InAlN2 in I-42d
functional: PBE
ΔE relative to P3m1: -91.80 meV atom⁻¹

tetragonal Ir1 Ni1 Si2 in P4mm
functional: r2SCAN
density of states N(E) averaged over approximately EF ± 0.2 eV: 0.370 states/eV per atom
Fermi velocity averaged over the Fermi surface: 4.730 10⁵ m/s